First-principles data

crystal  space group  system  functional  remark  result
TiAl3  I4/mmm  Mn on Ti's site  PBEsol on r2SCAN geometries  not checked against measurements  solution energy of Mn relative to bulk Mn and bulk Ti 1.18 eV
amorphous SiN:H network in which H makes up 20% of the atoms (Si$_{44}$N$_{62}$H$_{26}$ cell)  -  one CH4 molecule, most favorable site in one cell, center to nearest glass atom 1.91 Å before insertion, shortest contact after insertion 1.91 Å for H–H, no thermal motion  r2SCAN+rVV10  the glass is a bond-switching model  13th highest harmonic frequency of the guest (host atoms fixed) 310 cm^-1; 14th highest harmonic frequency of the guest (host atoms fixed) 220 cm^-1; 15th highest harmonic frequency of the guest (host atoms fixed) 160 cm^-1
amorphous indium gallium zinc oxide (In:Ga:Zn = 2:1:2 in atomic ratio) with interstitial hydrogen  -  sample-averaged, E$_F$ = CBM, ½H$_2$ reference  HISS  a learned potential made the glass; the activation energy is too high, to judge by measurements  E$_f$ + E$_m$ (lowest formation energy, long-range migration barrier), q = +1 0.39 eV
gas-phase activation of Si$_2$H$_6$ by Ru(tmm)(CO)$_2$ leading to the oxidative addition product Ru(SiH$_3$)$_2$(tmm)(CO)$_2$  -  tmm: trimethylenemethane  ωB97M-V//ωB97X-D3(BJ)  -  κ$_{Eck}$ at 100 °C for the highest-lying TS 1; κ$_{Eck}$ at 200 °C for the highest-lying TS 1; κ$_{Eck}$ at 300 °C for the highest-lying TS 1; κ$_{Eck}$ at 400 °C for the highest-lying TS 1
a-InGaZnO (In:Ga:Zn = 2:2:1)  -  O atom (bonded to 3 Ga at 1.83 to 1.89 Å), defect-free, melt-quenched sample 2  DFT-r2SCAN  such values missed their lab check; a learned potential made the glass  electric quadrupole coupling constant C_Q of the O-17 nucleus 5.19 MHz; quadrupolar asymmetry parameter η$_Q$ 0.07
clean Co(0001)  -  C atom (in C2H5; bonded to 2 H and C, and to 3 Co of the surface) of reacted EtI (split into C2H5 (on Co) and I (on Co)), adsorbed at an areal density of 1.19/nm²  r2SCAN+rVV10  other products may be lower  shortest C–H bond length 1.11 Å; distance from C to its farthest bonded H neighbor 1.12 Å; C–C bond length 1.53 Å; shortest adsorbate–surface C–Co distance 2.15 Å; longest adsorbate–surface C–Co bond 2.19 Å; Δz above the uppermost heavy atom of the adsorbate-free surface 1.7 Å
clean Pt(111)  -  reaction RuCp2 → C10H9Ru* + H* (dissociative adsorption), 1.07 nm² surface cell  r2SCAN+rVV10  its electronic state is in doubt  zero-point vibrational energy (ZPVE) correction to the adsorption energy of the reactant before it reacts -0.02 eV; zero-point vibrational contribution to the energy of reaction, with the separated reactants as the zero of energy and the product as the final state -0.18 eV
elemental ruthenium (Ru)  P6$_3$/mmc, no. 194  $\mathrm{Hf_{Ru}}$  r2SCAN + defect scattering theory  -  average residual resistivity per at.% over crystal directions, dilute limit 4.48 μΩ cm per at.%; dρ_0,a/dc (c → 0) 4.82 μΩ cm per at.%; dilute-limit defect resistivity per at.% for current along c 3.79 μΩ cm per at.%
gaseous MnBr(CO)5  -  name: bromopentacarbonylmanganese  r2SCAN-D4//ωB97X-D3(BJ)  not checked against measurements  adiabatic electron affinity 1.89 eV; anion VDE 2.49 eV
the product complex of the gas-phase ligand exchange TiI4 + Zn(C2H5)2 → Ti(C2H5)I3 + Zn(C2H5)I  -  singlet  ωB97M-V//ωB97X-D3(BJ)  not checked against measurements  H(298 K) − ΣH(free reactants, 298 K) -86.7 kJ/mol
AuCu3-type ScPd$_3$  -  -  RPBE  not checked against measurements  specific Sharvin conductance, (001) plane 0.562 ×10¹⁵ S/m²; specific Sharvin conductance, (110) plane 0.608 ×10¹⁵ S/m²; specific Sharvin conductance, (111) plane 0.639 ×10¹⁵ S/m²; mean ballistic G/A, averaged over all planes 0.607 ×10¹⁵ S/m²
a-In-Zn-O (In:Zn = 1:1) containing an H_i defect  -  averaged across samples  HSE06 + transition-state theory with r2SCAN prefactors  a learned potential made the glass; the activation energy is too high, to judge by measurements  E$_a$(D) of the defect (q = +1, 100–400 °C) 1.16 eV
an isolated pair of neutral Ar and Ge atoms  -  lowest electronic state found, relative to the separate atoms  scalar-relativistic PBE0  not checked against measurements  pair interaction energy at an interatomic distance of 1.8 Å 4.171 eV; pair interaction energy at an interatomic distance of 2 Å 1.886 eV; pair interaction energy at an interatomic distance of 2.2 Å 0.814 eV; pair interaction energy at an interatomic distance of 2.4 Å 0.315 eV; pair interaction energy at an interatomic distance of 2.6 Å 0.092 eV; pair interaction energy at an interatomic distance of 2.8 Å 0.001 eV
substrate-free HfO$_2$ film 4 cation layers thick, cut parallel to the (110) plane of the monoclinic P21/c crystal  -  bare surfaces  HSE06 on r2SCAN+rVV10 geometries  not checked against measurements; the k-mesh can miss a band edge  mean IE of the two faces 6.92 eV; E$_{ea}$ averaged over the two sides 1.65 eV; computed band-gap energy (counting any surface states) 5.27 eV
elementary step Ta(CO)$_3$* + * → Ta(CO)$_2$* + CO* on Si-terminated TaSi$_2$(10$\bar{1}$2)  -  -  optB88-vdW//rev-vdW-DF2  this method puts whole depositions too far uphill  reaction energy E$_{rxn}$, non-interacting separate adsorbates 0.06 eV
TiTaN$_2$  I4$_1$/amd, no. 141  diffusion of interstitial Li, alloy with an ordered atomic arrangement  DFT-r2SCAN  not checked against measurements  E$_m$ (3D) 1.31 eV; highest saddle-point energy along the Li diffusion path relative to bulk Li 4.84 eV
TiN(111), with a full layer of O in the places of the next N, and H on one O in three  -  surface Ti atom (bonded to H and 3 O, and to 2 Cl and Mo of the adsorbate; 0.8 Å above the adsorbate-free surface's top heavy atom) beside intact adsorbed MoCl5, coverage 1.08 per nm²  r2SCAN on r2SCAN+rVV10 geometries  an idealized termination; may be in another magnetic state; a bond of the surface opens; may include a change of magnetic state  QTAIM charge of Ti in the presence of the core hole, including the hole's charge 1.73 e; local spin magnetic moment on Ti in the core-hole state 1.74 μ_B
gas-phase dissociative electron attachment e⁻ + SiF3(OSiMe3) → SiF2(OSiMe3)⁻ + F  -  -  ωB97M-V//ωB97X-D3(BJ)  not checked against measurements  reaction threshold energy from thermochemistry at 0 K 4.86 eV
a free-standing (001) film of 6 cation layers cut from polar orthorhombic (Pca21) Hf0.5Zr0.5O2  -  polar axis c, Hf and Zr in alternate planes, with 1 × (OH⁻ added on the positive face and H⁺ added on the negative face) per 26 Å² cell  r2SCAN+rVV10  not checked against measurements  polar displacement at the film centre normalised to bulk, projected on the bulk polarisation direction 109 %; modulus of the in-plane polar displacement u$_{IP}$ (cations relative to anions, slab centre) 0.006 Å; out-of-plane cation displacement relative to the anions at the slab centre (towards the positive face) 0.316 Å
gold adatom on a free-standing trigonal-prismatic (2H) MoS$_2$ monolayer  -  -  r2SCAN+rVV10  such values missed their lab check  E(+1/0) - E$_{VBM}$ 0.43 eV; E$_{CBM}$ - E(+1/0) 1.34 eV; defect level ε(+1/0) with respect to the vacuum level -5.73 eV; E(0/-1) - E$_{VBM}$ 1.85 eV; E$_{CBM}$ - E(0/-1) -0.08 eV; defect level ε(0/-1) with respect to the vacuum level -4.31 eV
amorphous SiO$_2$ with 4.1 OH/nm²  -  reaction O-H* + MoO2Br2 → O-MoO2Br* + HBr, 1.45 nm² supercell  rev-vdW-DF2//r2SCAN+rVV10  not checked against measurements; one patch of a glass that a learned potential made; the slab has a lower form  ΔE$_{rxn}$ (separated reactants → adsorbed products) -0.08 eV; overall reaction energy, separated reactants to separated products 0.26 eV; energy required to desorb the gaseous product 0.34 eV
alpha-aluminum(III) oxide  -  ($\mathrm{H_{i}}$–$\mathrm{Mg_{Al}}$) defect complex, charge +2, spin 1, about C1 symmetry, nucleus: Al with 6 O at 1.83 to 2.01 Å, 1.99 Å from the atom with the most spin  DFT-HSE06  the isotropic part lacks core polarization  smallest-magnitude principal value of the ²⁷Al hyperfine tensor -12.1 MHz; principal ²⁷Al hyperfine coupling of second-largest magnitude -12.4 MHz; ²⁷Al principal hyperfine constant A$_{ii}$ (largest in magnitude) -13.7 MHz
wurtzite Al0.75Sc0.25N with Ga on 8.33% of the cation sites  -  stress-free, one quasi-random Al32Sc12Ga4N48 cell  DFT-HSE06  not checked against measurements  a-axis lattice constant 3.225 Å; lattice constant c 5.025 Å
gas-phase ligand-exchange reaction SiBr$_4$ + BH$_3$ → SiHBr$_3$ + BH$_2$Br  -  -  ωB97X-D3(BJ)  -  r_Si–H (new bond in product 1) 1.47 Å; BO_Mayer(Si–H) of the new bond in product 1 0.94; net atomic charge of Si in the first product by Hirshfeld partitioning 0.28 e; B-Br distance (new bond, second product) 1.89 Å; Mayer bond order of the new B-Br bond in the second product 1.34; Hirshfeld partial charge q(B) in the second product 0.15 e
Ca$_3$Pb  Pm$\bar{3}$m, no. 221  r2SCAN lattice parameters and atomic positions  r2SCAN with spin–orbit coupling + Boltzmann transport with a constant relaxation time  the same calculation in r2SCAN missed its lab check on Hall coefficients for a constant mean free path; its Fermi surface is small, so slight doping could change this greatly; it has a gap, or nearly one, in some functional, so may be no metal; the lattice has imaginary phonons at 295 K in one or more functionals  295 K ordinary Hall coeff. (low field, − for electrons, + for holes) -48.3 ×10⁻¹⁰ m³/C
F-covered Cu(111) surface (atomic F adlayer)  -  surface cell area 0.9 nm²  rev-vdW-DF2  -  work function at an adsorbate density of 1.1 nm⁻² 5.22 eV; mean Bader partial charge summed over each adsorbate, at 1.1 adsorbates per square nanometer -0.69 e; work function at an adsorbate density of 4.4 nm⁻² 5.89 eV; mean Bader partial charge summed over each adsorbate, at 4.4 adsorbates per square nanometer -0.68 e; work function at an adsorbate density of 6.7 nm⁻² 6.41 eV; mean Bader partial charge summed over each adsorbate, at 6.7 adsorbates per square nanometer -0.66 e
silver in place of an tungsten atom in amorphous W$_{36}$Si$_{14}$N$_{50}$  -  averaged over the different sites  RPBE on r2SCAN geometries  not checked against measurements; a learned potential made the glass; some hops end in hardly any well; some hops differ from the host atom's; only 1 site gave a value; sites were chosen for an easy hop of the host's atom  vacancy-mechanism activation energy referenced to W self-diffusion, ΔE$_m$ − E$_b$ with E$_b$ positive for attraction -1.07 eV
reaction Ni(iPr-amd)2(g) + 4 SiH2I2(g) → NiSi2(s) + 2 CH3CH(CH3)NC(CH3)NC(CH3)CH3(g) + 2 SiI4(g) + 5 H2(g)  -  iPr-amd: N,N'-diisopropylacetamidinate  RPBE//rev-vdW-DF2  this method missed its lab check, putting depositions too far uphill  ΔE$_{elec}$ of reaction -0.61 eV; Gibbs free energy change at 200 °C for gaseous reactants and products each at 1 bar -3.34 eV; Gibbs free energy change at 300 °C for gaseous reactants and products each at 1 bar -3.82 eV; Gibbs free energy change at 400 °C for gaseous reactants and products each at 1 bar -4.30 eV
gas-phase electron-impact dissociative ionization e + SO$_2$(OH) → SO$_2$⁺ + OH + 2e  -  -  PBE0-D3(BJ)//ωB97X-D3(BJ)  not checked against measurements  reaction threshold energy from thermochemistry at 0 K 13.57 eV
β-Ga$_2$O$_3$ (C2/m) with substitutional Ta_Ga at a concentration of 3.2×10²¹ cm⁻³ (8.33% of Ga sites)  -  periodic array of neutral dopants, site beside 6 O, at the undoped r2SCAN lattice  DFT-r2SCAN  not checked against measurements  average relative change in lattice parameter for an unconstrained cell 1.243 %; lattice strain along a if the cell were freed 0.957 %; lattice strain along b if the cell were freed 1.813 %; lattice strain normal to a and b if the cell were freed 0.961 %; lattice strain Δa/a$_0$ normalised by the number of dopant atoms per unit volume 3.92 Å3; computed shift in band-gap energy when only the dopants' lattice strain is included -0.293 eV
initially bare (110)-oriented rutile TiO$_2$ after replacement of 2.6 × 10¹⁴ O atoms/cm² with 2 Cl per atom removed  -  1.15 nm² surface cell  r2SCAN+rVV10  a rebuilt layer, which a real surface needn't reach; from a provisional projection; sensitive to the slab's thickness  mean Cl-Ti ICOHP for added Cl bonded to 1 Ti -4.98 eV; avg. Cl-Ti bond order from ICOBI, added Cl on 1 Ti 1.08
bulk GaN (P63mc) in which tellurium occupies 2.78% of the nitrogen positions (impurity density 1.2×10²¹ cm⁻³)  -  periodically repeated neutral dopants, lattice constants fixed at the undoped r2SCAN values, no SOC  DFT-r2SCAN  not checked against measurements; the valence band edge is ill-defined  shift of the lowest VBM sublevel (doped − undoped) -0.236 eV; spectral weight of the lowest VBM-derived level 44 %; valence band edge shift due to doping (second split component from the bottom) 0.279 eV; spectral weight of the second-lowest sublevel of the split valence band edge 49 %